Formula  Case  Method  Remark  Result
Pt occupying a lattice site of Si with additional H near the interface between a film of Si3N4 and its Si(001) substrate  3.9 Å into the Si from interface 1  HISS  one site in one model; not checked against measurements  binding energy (positive if bound) relative to a free H atom (Fermi level at the CBM of Si) 2.47 eV
Si-site P complexed with H in the vicinity of the interface between SiO2 and basal-plane 4H-SiC  0.8 Å into the 4H-SiC from interface 1, the Si face, (0001), of 4H-SiC against SiO2  HISS  one site in one model; not checked against measurements  binding energy (positive if bound) relative to a free H atom (charge +1 before and after) 2.57 eV; binding energy (positive if bound) relative to a free H atom (Fermi level at the VBM of 4H-SiC) 3.75 eV; binding energy (positive if bound) relative to a free H atom (Fermi level at mid-gap of 4H-SiC) 2.57 eV
W on Zn's site with added H near the interface of amorphous Al2O3 on amorphous InGaZn4O7  0.0 Å into the amorphous Al2O3 from interface 1  HISS  one site in one model; includes a wider rearrangement of the stack; not checked against measurements  binding energy (positive if bound) relative to a free H atom (charge +2 before and after) 2.07 eV; binding energy (positive if bound) relative to a free H atom (Fermi level at the CBM of amorphous InGaZn4O7) 2.07 eV
V_O–H complex near the Al2SiO5/GaN(0001) interface  0.8 Å into the amorphous Al2SiO5 from interface 1, the Ga face, (0001), of GaN against Al2SiO5  hybrid DFT (HSE06)  one site in one model; not checked against measurements  binding energy (positive if bound) relative to a free H atom (charge +1 before and after) 3.47 eV; binding energy (positive if bound) relative to a free H atom (Fermi level at the CBM of GaN) 3.00 eV
V_O with added H near the a-HfO2/a-SiO2 interface (model 2)  0.3 Å into the amorphous HfO2 from interface 1  DFT (r2SCAN)  one site in one model; a lower structure may be missing; not checked against measurements  binding energy (positive if bound) relative to a free H atom (Fermi level at mid-gap of amorphous HfO2) 2.79 eV
Ti occupying a lattice site of Si with additional H near the interface between a film of Si4O5N2 and its Si(001) substrate  3.1 Å into the Si from interface 1  hybrid DFT (HSE06)  one site in one model; not checked against measurements  binding energy (positive if bound) relative to a free H atom (charge 0 before and after) 2.13 eV; binding energy (positive if bound) relative to a free H atom (charge -1 before and after) 2.07 eV; binding energy (positive if bound) relative to a free H atom (Fermi level at mid-gap of Si) 2.13 eV; binding energy (positive if bound) relative to a free H atom (Fermi level at the CBM of Si) 2.07 eV
a Si dangling bond (backed by three N) with added H near the interface of Si3N4 on GaN(1-100)  5.0 Å into the amorphous Si3N4 from interface 2  hybrid DFT (HSE06)  one site in one model; a lower structure may be missing; a form with H as a separate proton is probably lower; not checked against measurements  binding energy (positive if bound) relative to a free H atom (charge 0 before and after) 3.75 eV; binding energy (positive if bound) relative to a free H atom (Fermi level at the VBM of GaN) 0.16 eV; binding energy (positive if bound) relative to a free H atom (Fermi level at mid-gap of GaN) 1.77 eV
oxygen vacancy with added hydrogen near the interface between SiO2 and (001) silicon  0.3 Å into the Si from interface 1  hybrid DFT (HSE06)  one site in one model; not checked against measurements  binding energy (positive if bound) relative to a free H atom (charge +1 before and after) 4.69 eV; binding energy (positive if bound) relative to a free H atom (Fermi level at the VBM of Si) 1.90 eV; binding energy (positive if bound) relative to a free H atom (Fermi level at mid-gap of Si) 1.34 eV; binding energy (positive if bound) relative to a free H atom (Fermi level at the CBM of Si) 1.34 eV
an O vacancy with added H near the interface of HfO2/SiO2 on Si(001)  0.1 Å into the amorphous SiO2 from interface 1, the upper (001) face of Si against SiO2  hybrid DFT (HSE06)  one site in one model; not checked against measurements  binding energy (positive if bound) relative to a free H atom (charge 0 before and after) 1.26 eV; binding energy (positive if bound) relative to a free H atom (charge -1 before and after) 3.63 eV; binding energy (positive if bound) relative to a free H atom (Fermi level at the VBM of Si) 2.16 eV; binding energy (positive if bound) relative to a free H atom (Fermi level at mid-gap of Si) 1.59 eV; binding energy (positive if bound) relative to a free H atom (Fermi level at the CBM of Si) 1.63 eV
N_O with added H near the a-HfO2/a-In3GaZn2O8 interface  2.6 Å into the amorphous In3GaZn2O8 from interface 1  hybrid DFT (HSE06)  one site in one model; includes a wider rearrangement of the stack; not checked against measurements  binding energy (positive if bound) relative to a free H atom (charge +2 before and after) 4.29 eV
W on Ga's site with added H near the interface of amorphous Al2O3 on β-Ga2O3(-201)  2.3 Å into the β-Ga2O3 from interface 1  hybrid DFT (HSE06)  one site in one model; not checked against measurements  binding energy (positive if bound) relative to a free H atom (charge 0 before and after) 1.24 eV
N dangling bond plus added H (two Si back-bonds) near the Si3N4/Al0.25Ga0.75N polar-face interfaces  2.6 Å into the amorphous Si3N4 from interface 2, the N face, (000-1), of Al0.25Ga0.75N against Si3N4  HISS  one site in one model; a lower structure may be missing; a form with H as a separate proton is probably lower; not checked against measurements  binding energy (positive if bound) relative to a free H atom (charge 0 before and after) 4.29 eV; binding energy (positive if bound) relative to a free H atom (Fermi level at the VBM of Al0.25Ga0.75N) 1.80 eV
an O vacancy with added H near the interface of Al2O3 on As-terminated In0.5Ga0.5As(001)  1.0 Å into the amorphous Al2O3 from interface 1, the upper As-terminated (001) face of In0.5Ga0.5As against Al2O3  HISS  one site in one model; includes a wider rearrangement of the stack; not checked against measurements  binding energy (positive if bound) relative to a free H atom (charge 0 before and after) 0.71 eV; binding energy (positive if bound) relative to a free H atom (Fermi level at the VBM of In0.5Ga0.5As) 1.78 eV; binding energy (positive if bound) relative to a free H atom (Fermi level at mid-gap of In0.5Ga0.5As) 1.36 eV; binding energy (positive if bound) relative to a free H atom (Fermi level at the CBM of In0.5Ga0.5As) 1.36 eV